DFT results

LDA on r2SCAN+rVV10 geometries run on freestanding Hf0.5Zr0.5O2 membrane with (101) faces and 6 cation layers, derived from the tetragonal P42/nmc polymorph, indexed on a 3.6 × 3.6 × 5.2 Å cell, Hf and Zr in alternate planes, with 2 H2O taken up on each face, doped with 2 La for Hf and 1 O vacancy per 45 Å² cell, dopants in the second cation layer at the face with the higher vacuum level before doping (remark: not checked against measurements; sensitive to the arrangement of H) finished: change on doping in the vacuum-level step (face with the higher vacuum level before doping minus face with the lower vacuum level before doping) = 0.59 eV
LDA on r2SCAN+rVV10 geometries run on a free-standing (001) film of 6 cation layers cut from polar orthorhombic (Pca21) HfO2, polar axis c, 1×2 cell, with 2 × (OH⁻ added on the positive face and H⁺ added on the negative face), doped with 1 Al for Hf and 1 F for O per 52 Å² cell, dopants in the middle layers (remark: not checked against measurements; includes a rearrangement of a face; sensitive to the arrangement of H; its sign can depend on which middle layer the dopants took) finished: change on doping in the vacuum-level step (polarization's positive face minus polarization's negative face) = -1.59 eV